DFT results

We ran SevenNet-l3i5 (machine-learned potential) on Ni4Pd2Co(11-20) surface in R3m, no. 160 (3.9 Å slab) and found that its surface formation energy is 1.91 J m-2.
When neutral magnesium on the silver site (Mg(Ag)) in SnAgMg in F-43m, no. 216 (24-atom simulation cell, with respect to the elemental phases) is calculated with DFT-PBEsol, the E_f is 0.67 eV.
When nitrogen at the carbon position (N(C)) in Ti2CSb in R-3m, no. 166 (1/7 substitution) is calculated with DFT-r2SCAN, the energy of substitution is -1.46 eV.
When Cu2Y3(100) surface in Cmmm, no. 65 (6.6 Å slab) is calculated with optB88-vdW, the electron work function is 2.70 eV.
When a neutral copper monovacancy (V(Cu)) (next to 12 Cu) in InCu7 in Fm-3m, no. 225 (32-atom host supercell, In-rich regime) is calculated with DFT-HSE06 (remark: doubtful: it includes the strain energy of another functional's geometry), the E_f is 1.04 eV.
When ZnCa2NAs(010) surface in P2_1/m, no. 11 (5.7 Å slab) is calculated with DFT-PBEsol, the IP is 3.99 eV.
When a sheet of HfZrTi2Se8 is calculated with WC+SOC, the computed band gap is 0.00 eV.
We ran DFT-HSE06 on a neutral Ce vacancy in CeNiAs in P-6m2 (24-atom cell) and found that its density of states within about 0.4 eV of the Fermi energy is 0.409 states/eV per atom, its spin polarisation in the vicinity of the Fermi level is 12.37 %, its total magnetization of the cell is 7.304 Bohr magnetons and its largest single-site spin moment (m_max) is 0.982 Bohr magnetons.
When a neutral lanthanum monovacancy (V(La)) in Al4GaAg3La2 in P-4m2, no. 115 (30-atom supercell) is calculated with DFT-HSE06, the density of states within about 0.4 eV of the Fermi energy is 0.394 states/eV per atom.
We ran DFT-PBEsol on a neutral W-on-Co antisite (next to 8 Co, 2 Nb, 1 Ta and 1 W) in TaNbWCo9 in Amm2 (24-atom cell) and found that its density of states within about 0.4 eV of the Fermi energy is 0.917 states/eV per atom.
We ran vdW-DF-cx on the (100) surface of MgLa2Y in I-4m2 (9.9 Å film) and found that its computed band gap is 0.00 eV.
When the (110) surface of Heusler TiPd2Sn in Fm-3m (4.5 Å film) is calculated with r2SCAN+D3(BJ), the density of states within about 0.2 eV of the Fermi energy is 0.935 states/eV per atom.
We ran PBEsol+DMFT on Co2Mn(001) surface in Cmcm, no. 63 (3.9 Å slab) and found that its largest persistent d-electron local moment in the paramagnet is 2.320 Bohr magnetons and its maximum short-time (τ = 0) d-shell moment is 2.926 Bohr magnetons.
When the (11-20) surface of Ag2PdSn in P-6m2 (6.0 Å film) is calculated with DFT-PBEsol, the surface formation energy is 0.79 J m-2.
When Hf2Y2N3 in C2/m, no. 12 is calculated with DFT-PBEsol, the volume per atom is 14.8 A^3/atom.
We ran DFT-PBEsol on Li substituting for Sn in D019 Ti3Sn in P63/mmc (1 in 6) and found that its density of states within about 0.4 eV of the Fermi energy is 1.172 states/eV per atom.